When rhombohedral GeCr₂SiTe₆ (space group R3, #146) (+0.75% shear, axes [11̄00] and [112̄0]) is calculated with rVV10, the net magnetization is 0.60 Bohr magnetons per atom.
We ran LDA on CdCrTe2 (space group R3m) and found that its net magnetization is 1.00 Bohr magnetons per atom.